DFT results

ωB97X-D3(BJ) run on gaseous IrHCl4 finished: electric dipole moment = 0.36 D
scalar-relativistic r2SCAN run on isolated neutral Ga–Sb diatomic system, lowest electronic state located, positive if the negative end points away from Sb finished: μ(R = 1.3 Å) = -0.40 D, μ(R = 1.4 Å) = -0.62 D, μ(R = 1.5 Å) = -0.83 D, μ(R = 1.6 Å) = -1.03 D, μ(R = 1.8 Å) = -1.38 D, μ(R = 2 Å) = -1.67 D
ωB97M-V without VV10//ωB97X-D3(BJ) run on gaseous TaF5(PH3), name: pentafluoro(phosphine)tantalum finished: electric dipole moment = 4.47 D
rev-vdW-DF2 run on gaseous Ir(C5Me5)(C6H6), from the crystal with space group P-1, 4 formula units per primitive cell finished: electric dipole moment = 2.53 D, mean Ir-C bond length = 2.194 Å
ωB97M-V without VV10//ωB97X-D3(BJ) run on gaseous Co(CO)2(NO)(NCMe), name: (acetonitrile)dicarbonyl(nitrosyl)cobalt (remark: spin-contaminated) finished: electric dipole moment = 7.69 D
PBE0-D3(BJ) run on gaseous InMe2(SiCl3) finished: electric dipole moment = 3.57 D, HOMO energy, E_HOMO = -7.25 eV, calculated HOMO/LUMO gap, ΔE_H-L = 5.22 eV, vibrational zero-point energy = 200.8 kJ mol⁻¹, standard molar entropy S°_m(298 K) = 501 J/(mol K), harmonic wavenumber of the strongest infrared band = 551 cm^-1
scalar-relativistic r2SCAN run on isolated neutral Sc–In diatomic system, lowest electronic state located, positive if the negative end points away from In finished: μ(R = 2.2 Å) = -2.99 D, μ(R = 2.4 Å) = -1.18 D, μ(R = 2.6 Å) = -1.16 D
PBE0-D3(BJ) run on gaseous Al(C2H5)2(dmap), dmap: 1-dimethylamino-2-propoxide finished: μ = 4.61 D, HOMO eigenvalue = -6.19 eV, calculated energy gap between the HOMO and LUMO = 5.80 eV, E_ZPE = 796.5 kJ mol⁻¹, S° at 298 K = 527 J/(mol K)
PBE0-D3(BJ) run on gaseous Sr(iPr-amd)2, iPr-amd: N,N'-diisopropylacetamidinato finished: electric dipole moment = 0.02 D, HOMO energy, E_HOMO = -5.23 eV, calculated HOMO/LUMO gap, ΔE_H-L = 4.73 eV, vibrational zero-point energy = 1276.1 kJ mol⁻¹, standard molar entropy S°_m(298 K) = 769 J/(mol K), harmonic wavenumber of the strongest infrared band = 1556 cm^-1
ωB97M-V without VV10//ωB97X-D3(BJ) run on gaseous Sn(SH), name: (sulfanyl)tin finished: electric dipole moment = 1.54 D
ωB97X-D3(BJ) run on gaseous Rh(SiH3)(cod), cod: 1,5-cyclooctadiene finished: electric dipole moment = 4.22 D
scalar-relativistic r2SCAN run on isolated neutral Li–Ru diatomic system, lowest electronic state located, positive if the negative end points away from Ru finished: μ(R = 1.4 Å) = -0.01 D, μ(R = 1.5 Å) = -2.48 D, μ(R = 1.6 Å) = -2.41 D, μ(R = 1.8 Å) = -2.98 D, μ(R = 2 Å) = -3.25 D